| compound | space group | case | method | electron affinity [eV] |
|---|---|---|---|---|
| Cd4 Mg1 S1 Te4 (0 1 0) | Cm, no. 8 | 6.9 Å slab | DFT (PBE) | 3.81 |